NH<sub>2</sub> adsorbate on the silicon-terminated (112) face of tetragonal-phase MoSi<sub>2</sub> | rev-vdW-DF2 | shortest bond from adsorbate N to surface Si: 1.72 Å | N-H bond length within the adsorbate: 1.02 Å
Me-amd adsorbed on Ni/Si-terminated NiSi(010) (axes b < a < c), Me-amd: N,N'-dimethylacetamidinate | rev-vdW-DF2 | shortest bond from adsorbate N to surface Si: 1.85 Å | longest C-N bond length within the adsorbate: 1.47 Å | C-C bond length within the adsorbate: 1.51 Å
atomic N adsorbed on bare CoSi2(111), ending in a Si-Co-Si trilayer, coverage 0.91 per nm² | rev-vdW-DF2 (remark: a bond of the surface opens) | shortest bond from adsorbate N to surface Si: 1.80 Å
SiCl3N(CH3)2 adsorbed on Si-terminated MnP-type RhSi(011) (axes b < a < c) | rev-vdW-DF2 | shortest bond from adsorbate N to surface Si: 2.17 Å | C-N bond length within the adsorbate: 1.50 Å | N-Si bond length within the adsorbate: 1.80 Å | longest Si-Cl bond length within the adsorbate: 2.05 Å
adsorbed NO on Si-terminated NiSi<sub>2</sub>(111) | rev-vdW-DF2 (remark: the surface itself rearranges) | shortest bond from adsorbate N to surface Si: 1.84 Å | shortest bond from adsorbate O to surface Si: 1.73 Å | N-O bond length within the adsorbate: 1.46 Å
SiCl2N(CH3)2 adsorbed on Si-terminated tetragonal WSi2(112) | rev-vdW-DF2 | shortest bond from adsorbate N to surface Si: 1.94 Å | shortest bond from adsorbate Si to surface W: 2.51 Å | shortest bond from adsorbate Si to surface Si: 2.64 Å | C-N bond length within the adsorbate: 1.49 Å | N-Si bond length within the adsorbate: 1.92 Å | longest Si-Cl bond length within the adsorbate: 2.13 Å
adsorbed SiH<sub>2</sub>N(CH<sub>3</sub>)<sub>2</sub> on Si-terminated TaSi<sub>2</sub>(10-12) | rev-vdW-DF2 | shortest bond from adsorbate N to surface Si: 1.92 Å | shortest bond from adsorbate Si to surface Ta: 2.64 Å | shortest bond from adsorbate Si to surface Si: 2.64 Å | longest C-N bond length within the adsorbate: 1.49 Å | N-Si bond length within the adsorbate: 1.94 Å | Si-H bond length within the adsorbate: 1.50 Å
HN(CH3)2 adsorbed on Si-terminated PtSi(011) (axes b < a < c) | rev-vdW-DF2 | shortest bond from adsorbate N to surface Si: 1.95 Å | C-N bond length within the adsorbate: 1.49 Å